DFT results

CuInSiS4 (space group I-4, No. 82)
functional: AM05
calculated minimum vertical band gap: 1.718 eV

KAg2SbCl6 (space group R-3)
functional: HSE06+BSE
Eb (lowest direct exciton): 1.001 eV
lowest dipole-allowed exciton energy: 3.208 eV
n_BSE(589 nm): 2.102